Computed values

formula, space group, method, result
UCa₂Cs₃Se₆, No. 12, r²SCAN+rVV10, average Bader charge of Cs 0.77 e; average Bader charge of Ca 1.50 e; average Bader charge of U 2.05 e; average Bader charge of Se -1.23 e
ZrGaBr₅, No. 15, r²SCAN+rVV10, c-axis hole effective mass 0.84 m0; effective mass of holes in the b direction 3.4 m0